Crystal & Case & Theory & Remark & ¹⁷O QCC (C_Q) [MHz] \\
\hline
reduced-density amorphous InGaZnO4 (ρ = 4.75 g cm⁻³) & O atom (bonded to 1 In, 1 Ga and 2 Zn at 1.89 to 2.13 Å), non-defective cell, melt-quench realization 1 & r²SCAN with semicore states & such values missed their lab check; a learned potential made the glass & 3.17 \\